Simulation summary

HSE06 gives N_Si at the C54-TiSi2(311)/Si(111) interface (1.3 x 10^14 cm^-2) (remark: another sort of site lies lower; an idealized interface; the same calculation in r2SCAN failed its lab check) a change in n-type Schottky barrier height (doped − undoped) of -0.05 eV.
r²SCAN predicts that Ge→Bi substitution at the NiGe(010)/Ge(001) junction interface (1.55 x 10^14 cm^-2) (remark: the Fermi level reaches a band edge; an idealized interface; this method failed its lab check) has a change in n-type Schottky barrier height (doped − undoped) of -0.12 eV.
r²SCAN predicts that Ti in place of Ni at the interface of NiSi(100) on Si(111) (0.65×10¹⁴ per cm²) (remark: another sort of site lies lower; an idealized interface; this method failed its lab check) has a change in n-type Schottky barrier height (doped − undoped) of 0.02 eV.
r²SCAN gives As in place of Ge or Si at the interface of PtSi(110) on Si0.5Ge0.5(111) (0.63×10¹⁴ per cm²) (remark: a nearly equal site gives another shift; the Fermi level reaches a band edge; an idealized interface; this method failed its lab check) a change in n-type Schottky barrier height (doped − undoped) of 0.00 eV.
r²SCAN gives In in place of Si at the interface of Ti5Si3(0001) on Si(111) (0.65×10¹⁴ per cm²) (remark: another sort of site lies lower; an idealized interface; this method failed its lab check) a change in n-type Schottky barrier height (doped − undoped) of -0.01 eV.
r²SCAN gives Sc impurity on the Ti site at the interface between C54-phase TiSi2(311) and Si(111) (0.43 x 10^14 cm^-2) (remark: an idealized interface; this method failed its lab check) a change in n-type Schottky barrier height (doped − undoped) of -0.02 eV.
r²SCAN predicts that interfacial F interstitial in the C49-TiSi2(010)/Si(001) contact (0.84 x 10^14 cm^-2) (remark: another sort of site lies lower; an idealized interface; this method failed its lab check) has a change in n-type Schottky barrier height (doped − undoped) of 0.06 eV.
r²SCAN predicts that Y in place of Co at the interface of CoSi2(001) on Si(001), with half a plane of Co (1.69×10¹⁴ per cm²) (remark: another sort of site lies lower; a lone dopant may differ; an idealized interface; this method failed its lab check) has a change in n-type Schottky barrier height (doped − undoped) of -0.52 eV.
r²SCAN predicts that interfacial Zn occupying the Ga site at the Pd(001)/GaN(0001) contact (0.71 x 10^14 cm^-2) (remark: an idealized interface; this method failed its lab check on Si and Ge) has a change in n-type Schottky barrier height (doped − undoped) of 0.05 eV.
HSE06 gives Cl_i at the Er3Si5(11-21)/Si(001) interface (1.69 x 10^14 cm^-2) (remark: another sort of site lies lower; a nearly equal site gives another shift; a coarse k-mesh; a lone dopant may differ; an idealized interface; the same calculation in r2SCAN failed its lab check) a change in n-type Schottky barrier height (doped − undoped) of -0.50 eV.
r²SCAN predicts that B substituting for Si at the Pt2Si(001)/Si(001) interface (0.84 x 10^14 cm^-2) (remark: the Fermi level reaches a band edge; an idealized interface; this method failed its lab check) has a change in n-type Schottky barrier height (doped − undoped) of 0.32 eV.
r²SCAN gives Si→Ga substitution at the Er3Si5(0001)/Si(111) junction interface (1.3 x 10^14 cm^-2) (remark: a nearly equal site gives another shift; an idealized interface; this method failed its lab check) a change in n-type Schottky barrier height (doped − undoped) of 0.21 eV.
HSE06 gives Si→P substitution at the TaSi2(10-10)/Si(001) junction interface (1.12 x 10^14 cm^-2) (remark: an idealized interface; the same calculation in r2SCAN failed its lab check) a change in n-type Schottky barrier height (doped − undoped) of 0.00 eV.
r²SCAN predicts that Mo dopant on the interfacial Co site of the CoSi2(110)/Si(110) contact (0.8 x 10^14 cm^-2) (remark: another sort of site lies lower; an idealized interface; this method failed its lab check) has a change in n-type Schottky barrier height (doped − undoped) of -0.03 eV.
r²SCAN predicts that S in place of As at the interface of Al(001) on GaAs(001), ending in As (1.56×10¹⁴ per cm²) (remark: an idealized interface; this method failed its lab check on Si and Ge) has a change in n-type Schottky barrier height (doped − undoped) of -0.33 eV.
HSE06 gives gold contact on InP, Au(001)/InP(001), with tellurium on the phosphorus site at the interface (1.43 x 10^14 cm^-2) (remark: a lone dopant may differ; an idealized interface; the same calculation in r2SCAN failed its lab check on Si and Ge) a change in n-type Schottky barrier height (doped − undoped) of -0.35 eV.
r²SCAN predicts that Ge→S substitution at the NiGe(010)/Ge(001) junction interface (0.78 x 10^14 cm^-2) (remark: the Fermi level reaches a band edge; an idealized interface; this method failed its lab check) has a change in n-type Schottky barrier height (doped − undoped) of 0.00 eV.
r²SCAN gives CoSi2/Si(001) contact with a half-occupied Co interface layer and Ge dopant atoms on interfacial Si sites (0.84 x 10^14 cm^-2) (remark: an idealized interface; this method failed its lab check) a change in n-type Schottky barrier height (doped − undoped) of 0.00 eV.
HSE06 gives Si→Te substitution at the NiSi(100)/Si(111) junction interface (1.3 x 10^14 cm^-2) (remark: an idealized interface; the same calculation in r2SCAN failed its lab check) a change in n-type Schottky barrier height (doped − undoped) of -0.05 eV.
HSE06 gives Ge→Ga substitution at the NiGe(101)/Ge(111) junction interface (1.79 x 10^14 cm^-2) (remark: a coarse k-mesh; an idealized interface; the same calculation in r2SCAN failed its lab check) a change in n-type Schottky barrier height (doped − undoped) of 0.13 eV.
r²SCAN gives S in place of As at the interface of TiN(001) on In0.5Ga0.5As(001) (1.44×10¹⁴ per cm²) (remark: the Fermi level reaches a band edge; an idealized interface; this method failed its lab check on Si and Ge) a change in n-type Schottky barrier height (doped − undoped) of 0.17 eV.
r²SCAN predicts that Zr occupying the Ti site at the junction of C49 TiSi2(021) with Si(110) (0.6 x 10^14 cm^-2) (remark: an idealized interface; this method failed its lab check) has a change in n-type Schottky barrier height (doped − undoped) of -0.01 eV.
r²SCAN predicts that Al in place of Si at the interface of CoSi2(110) on Si(110) (0.8×10¹⁴ per cm²) (remark: an idealized interface; this method failed its lab check) has a change in n-type Schottky barrier height (doped − undoped) of 0.01 eV.
HSE06 predicts that WSi2(110)/Si(111) interface with Pd substituted for W (1.95 x 10^14 cm^-2) (remark: another sort of site lies lower; an idealized interface; the same calculation in r2SCAN failed its lab check) has a change in n-type Schottky barrier height (doped − undoped) of -0.01 eV.